With HSEsol+SOC, we obtain for a neutral carbon monovacancy in C₂InSeZr₄ in P-6m2, hexagonal (32-atom supercell) a DOS near EF (about ±0.4 eV) of 0.284 states/eV per atom.